* PdNi₄ [C2/m]: DFT-PBEsol mean atomic volume 11.3 Å^3/atom
* wurtzite GaAs [P6₃mc], +5.4% shear, axes [0001] and [1-100]: HSE06+BSE median energy of optical transitions 3.740 eV
* Ni₂AgCu₂Al₅ [C2/m], biaxially strained by +2.4% in the (010) plane, cell otherwise fixed: DFT (r2SCAN) density of states N(E) averaged over approximately EF ± 0.2 eV 0.284 states/eV per atom, half-trace of the in-plane stress tensor (compression negative) 6.225 GPa
* Ta₂Nb₃Pt [Cmmm]: DFT-PBEsol K0 215 GPa
* Pb₃ZnS₃Se [R3m]: PET-OMAD-S (machine-learned potential) elastic modulus C11 60.30 GPa, elastic modulus C12 63.27 GPa, elastic modulus C13 48.24 GPa, elastic modulus C33 99.20 GPa, elastic modulus C44 32.45 GPa
* FrNa2LiCu2P2 [C2/m], at 2 GPa: B3PW91 (remark: doubtful) photon energy at which the absorption coefficient reaches 10 μm⁻¹ 2.255 eV, optical reflectance for 589 nm light 30.73 %, refractive index at a wavelength of 589 nm 3.464, extinction coefficient κ (λ = 589 nm) 0.270, refractive index at a wavelength of 193 nm 1.505, extinction coefficient κ (λ = 193 nm) 1.801
* Cd₂Hg₂Te₃S [P1]: mBEEF calculated min. direct gap 0.293 eV
* Na₃CrH₆ [C2/m]: DFT-PBEsol conduction-band effective mass 0.86 m_0
* C₈H₁₀N₂O₆ [P1], ε_[100] = -1.2%, uniaxial: PET-MAD-S 1.6+D3(BJ) (machine-learned potential) strain energy 0.092 meV atom⁻¹, σ (uniaxial, tension positive) -0.212 GPa
* MgBe3Ge4P8 [C2], -2.25% biaxial strain in the (001) plane, other dimensions held: hybrid DFT (HSE06) calculated min. direct gap 1.562 eV, hole effective mass mh* harmonically averaged over directions 0.314 m_0, half-trace of the in-plane stress tensor (compression negative) -5.321 GPa
* Hf₄WMn₅ [P4/mmm]: DFT (r2SCAN) (remark: doubtful) formation enthalpy 0.02 eV per atom
* Pb₆SiSe₈ [F-43m]: HSE12 calculated min. direct gap 2.703 eV
* BeSnPAs [I212121]: hybrid DFT (HSE06) calculated min. direct gap 1.468 eV, hole effective mass mh* harmonically averaged over directions 0.207 m_0
* V₂Co₃Cu [Amm2]: SOGGA11 mean atomic volume 12.4 Å^3/atom
* SrAuAs [P-6m2]: DFT (LDA) mean atomic volume 23.3 Å^3/atom
* Rb₂SbSeCl₅ [I4mm]: DFT (r2SCAN) (remark: doubtful: the gap is so narrow that the bands may be inverted) conduction-band effective mass 0.39 m_0